When YLuNi2Sb2 (P-4m2, #115) is calculated with DFT-r2SCAN, the crystal density is 8.383 g/cm3, the avg. NN distance rNN is 2.713 angstrom, the average distance from Lu to its 4 nearest neighbors is 2.702 angstrom and the average distance from Y to its 4 nearest neighbors is 2.736 angstrom.